First-principles data

Al substituting for Ir at the Σ3 (111)[1-10] symmetric tilt grain boundary in CsCl-type IrAl, one antisite atom per 0.62 nm² / PBEsol (remark: not checked against measurements) / min E<sub>seg</sub> vs. substitutional solute in bulk IrAl (E<sub>seg</sub> < 0: segregation favored): -1.70 eV